{"compound": "Zn8PdSc15O32", "space_group": "C2/m", "method": "HSE", "remark": "the magnetic order is undecided", "magnetic moment [μB per atom]": 0.02}